First-principles data

PdSr2H4 (space group No. 139) by DFT (r2SCAN) -> crystallographic density D_x 4.529 g/cm³, avg. NN distance r_NN 2.091 Å, lattice parameter along the a axis 3.815 Å, c-axis lattice parameter 14.39 Å, mean Sr-site bond distance (CN = 4) 2.413 Å
Pt6TiHf2Sr3 (space group No. 65) by DFT (r2SCAN) -> crystallographic density D_x 12.18 g/cm³, avg. NN distance r_NN 2.865 Å, lattice parameter along the a axis 4.735 Å, lattice parameter b 14.20 Å, c-axis lattice parameter 7.455 Å, mean nearest-neighbour (NN) distance of hafnium for a coordination number of 8 2.784 Å
Ca2P2O7 (space group No. 12) by DFT (r2SCAN) -> crystallographic density D_x 2.940 g/cm³, avg. NN distance r_NN 1.672 Å, lattice parameter along the a axis 6.875 Å, lattice parameter b 9.127 Å, c-axis lattice parameter 4.659 Å, conventional unit cell angle β 100.8 ° [experiment: Ca2P2O7 (phase not stated): density = 3.09 g/cm³ (288 to 298 K)]
SnGa2Cu2 (space group No. 164) by DFT (r2SCAN) -> crystallographic density D_x 7.348 g/cm³, avg. NN distance r_NN 2.525 Å, lattice parameter along the a axis 4.144 Å, c-axis lattice parameter 5.853 Å, mean Cu-site bond distance (CN = 7) 2.600 Å
As2OSe2 (space group No. 12) by r²SCAN+D3(BJ) -> crystallographic density D_x 5.150 g/cm³, avg. NN distance r_NN 2.166 Å, lattice parameter along the a axis 10.87 Å, lattice parameter b 3.935 Å, c-axis lattice parameter 9.991 Å, conventional unit cell angle β 102.3 °
Ba2TeO (space group No. 123) by DFT (r2SCAN) -> crystallographic density D_x 4.974 g/cm³, avg. NN distance r_NN 3.265 Å, mean nearest-neighbour (NN) distance of oxygen for a coordination number of 6 3.268 Å, mean nearest-neighbour (NN) distance of tellurium for a coordination number of 6 3.268 Å
cubic BaF2 (space group Fm-3m) by DFT (r2SCAN) -> crystallographic density D_x 4.918 g/cm³, avg. NN distance r_NN 2.679 Å, lattice parameter along the a axis 6.187 Å, mean nearest-neighbour (NN) distance of barium for a coordination number of 8 2.679 Å [experiment: density = 4.89 g/cm³ (printed as specific gravity), a = 6.2 Å (fluorite type)]
GaHgSe (space group No. 187) by DFT (r2SCAN) -> crystallographic density D_x 6.884 g/cm³, avg. NN distance r_NN 2.693 Å, lattice parameter along the a axis 3.736 Å, mean Ga-site bond distance (CN = 4) 2.490 Å
CuPt2Hf (space group No. 123) by DFT (r2SCAN) -> crystallographic density D_x 16.90 g/cm³, avg. NN distance r_NN 2.779 Å, lattice parameter along the a axis 4.025 Å, c-axis lattice parameter 3.834 Å, mean Cu-site bond distance (CN = 12) 2.802 Å
MgBaCO3F2 (space group No. 176) by DFT (r2SCAN) -> crystallographic density D_x 4.324 g/cm³, avg. NN distance r_NN 1.721 Å, lattice parameter along the a axis 4.855 Å, c-axis lattice parameter 9.769 Å, mean Mg-site bond distance (CN = 5) 2.008 Å
ZnRuHf2 (space group No. 225) by DFT (r2SCAN) -> crystallographic density D_x 12.47 g/cm³, avg. NN distance r_NN 2.829 Å, lattice parameter along the a axis 6.533 Å, mean Zn-site bond distance (CN = 8) 2.829 Å
BaLaZn2Ga2 (space group P-3m1) by DFT (r2SCAN) -> crystallographic density D_x 5.892 g/cm³, avg. NN distance r_NN 2.923 Å, lattice parameter along the a axis 4.657 Å, c-axis lattice parameter 8.201 Å, mean Ga-site bond distance (CN = 3) 2.689 Å
CaMn2Sb2 (space group P21/m) by DFT-PBEsol -> crystallographic density D_x 6.276 g/cm³, avg. NN distance r_NN 2.644 Å, lattice parameter along the a axis 7.093 Å, lattice parameter b 4.092 Å, c-axis lattice parameter 7.178 Å, conventional unit cell angle β 91.89 °
ZrLa2CaO6 (space group No. 146) by DFT-PBEsol -> crystallographic density D_x 5.696 g/cm³, avg. NN distance r_NN 2.172 Å, lattice parameter along the a axis 5.893 Å, c-axis lattice parameter 14.69 Å, mean Ca-site bond distance (CN = 6) 2.321 Å
Mg2Ge4Te2SSe3 (space group No. 8) by DFT-PBEsol -> crystallographic density D_x 5.276 g/cm³, avg. NN distance r_NN 2.682 Å, lattice parameter b 3.997 Å, c-axis lattice parameter 6.982 Å, mean nearest-neighbour (NN) distance of sulfur for a coordination number of 6 2.737 Å, mean nearest-neighbour (NN) distance of tellurium for a coordination number of 6 2.916 Å
ZnTiHf (space group No. 129) by DFT (r2SCAN) -> crystallographic density D_x 9.003 g/cm³, avg. NN distance r_NN 2.801 Å, lattice parameter along the a axis 3.434 Å, c-axis lattice parameter 9.127 Å, mean Zn-site bond distance (CN = 14) 3.050 Å
Sr3As2P (space group No. 189) by DFT (r2SCAN) -> crystallographic density D_x 4.084 g/cm³, avg. NN distance r_NN 2.792 Å, lattice parameter along the a axis 8.218 Å, c-axis lattice parameter 6.169 Å, mean nearest-neighbour (NN) distance of strontium for a coordination number of 6 3.166 Å
Ba3NAs (space group No. 194) by hybrid DFT (HSE06) -> crystallographic density D_x 5.437 g/cm³, avg. NN distance r_NN 2.845 Å, lattice parameter along the a axis 7.343 Å, c-axis lattice parameter 6.553 Å, mean As-site bond distance (CN = 12) 3.801 Å
SnZrHfTe6 (space group No. 149) by r²SCAN+D3(BJ) -> crystallographic density D_x 6.725 g/cm³, avg. NN distance r_NN 2.896 Å, lattice parameter along the a axis 7.035 Å, c-axis lattice parameter 6.648 Å, mean Te-site bond distance (CN = 3) 2.927 Å
MoRb2Cl4Br2 (space group No. 139) by DFT (r2SCAN) -> crystallographic density D_x 3.468 g/cm³, avg. NN distance r_NN 2.687 Å, lattice parameter along the a axis 7.138 Å, c-axis lattice parameter 10.68 Å, mean Rb-site bond distance (CN = 12) 3.642 Å
ZnBaGeSi2 (space group No. 119) by DFT (r2SCAN) -> crystallographic density D_x 5.161 g/cm³, avg. NN distance r_NN 2.700 Å, lattice parameter along the a axis 4.747 Å, c-axis lattice parameter 9.468 Å, mean Ge-site bond distance (CN = 4) 2.636 Å
Mo3B4 (space group No. 71) by DFT (r2SCAN) -> crystallographic density D_x 8.179 g/cm³, avg. NN distance r_NN 2.026 Å, lattice parameter along the a axis 3.072 Å, lattice parameter b 3.149 Å, c-axis lattice parameter 13.90 Å, mean distance between the Mo site and its first-shell neighbors 2.360 Å
Cr2NbC2N (space group No. 38) by DFT-PBEsol -> crystallographic density D_x 7.216 g/cm³, avg. NN distance r_NN 2.070 Å, lattice parameter along the a axis 2.682 Å, lattice parameter b 8.334 Å, c-axis lattice parameter 4.837 Å, mean Cr-site bond distance (CN = 6) 2.055 Å
Zn3RuCu2Ti6 (space group No. 65) by DFT (r2SCAN) -> crystallographic density D_x 6.661 g/cm³, avg. NN distance r_NN 2.650 Å, lattice parameter along the a axis 4.362 Å, lattice parameter b 13.05 Å, c-axis lattice parameter 6.230 Å, mean nearest-neighbour (NN) distance of ruthenium for a coordination number of 8 2.638 Å
Mn3N (space group P6322) by DFT-PBEsol (remark: not the ground state) -> crystallographic density D_x 7.913 g/cm³, avg. NN distance r_NN 1.868 Å, lattice parameter along the a axis 4.511 Å, c-axis lattice parameter 4.259 Å, mean Mn-site bond distance (CN = 2) 1.868 Å
Y2ScN3 (space group No. 71) by DFT-PBEsol -> crystallographic density D_x 5.516 g/cm³, avg. NN distance r_NN 2.330 Å, lattice parameter along the a axis 3.341 Å, lattice parameter b 4.751 Å, c-axis lattice parameter 10.04 Å, mean Y-site bond distance (CN = 6) 2.390 Å
CaGaAlS4 (space group P4/nbm) by hybrid DFT (HSE06) -> crystallographic density D_x 2.837 g/cm³, avg. NN distance r_NN 2.368 Å, lattice parameter along the a axis 7.221 Å, c-axis lattice parameter 5.949 Å, mean Ca-site bond distance (CN = 8) 3.048 Å
η-Hf3N2 by r²SCAN+D3(BJ) -> crystallographic density D_x 13.63 g/cm³, avg. NN distance r_NN 2.262 Å, lattice parameter along the a axis 3.199 Å, c-axis lattice parameter 23.24 Å, mean distance between the Hf site and its first-shell neighbors 2.267 Å [experiment: a = 3.206, c = 23.26 Å (ε, X-ray powder diffraction)]
CdSbP (space group No. 156) by rVV10 -> crystallographic density D_x 5.904 g/cm³, avg. NN distance r_NN 2.786 Å, lattice parameter along the a axis 3.945 Å, c-axis lattice parameter 5.533 Å, mean Cd-site bond distance (CN = 12) 3.494 Å
Cu2O (space group No. 224), (110) plane strained biaxially by +2% by DFT (r2SCAN) -> crystallographic density D_x 6.190 g/cm³, avg. NN distance r_NN 1.842 Å, shortest O–neighbor distance in the first coordination shell 1.840 Å, largest O–ligand distance in the first coordination shell 1.845 Å, (110) out-of-plane strain -3.592 % [experiment: unstrained Cu2O (cuprite, Pn-3m): density = 6.1047 g/cm³ (X-ray)]
Pt6Zn2N (space group Fm-3m) by DFT (r2SCAN) -> crystallographic density D_x 16.84 g/cm³, avg. NN distance r_NN 2.234 Å, lattice parameter along the a axis 8.035 Å, mean distance between the Pt site and its first-shell neighbors 2.061 Å
hafnon (HfSiO4) by DFT (r2SCAN) -> crystallographic density D_x 7.009 g/cm³, avg. NN distance r_NN 1.704 Å, lattice parameter along the a axis 6.556 Å, c-axis lattice parameter 5.966 Å, mean nearest-neighbour (NN) distance of hafnium for a coordination number of 8 2.182 Å [experiment: density = 7 g/cm³ (tetragonal, 298 K), a = 6.581, c = 5.967 Å]